Compound & Space group & Case & Method & Valence band maximum below the vacuum level [eV] \\
\hline
MgSnO3 & R3c & (11-20) surface, 5.3 Å film & r2SCAN & 6.7 \\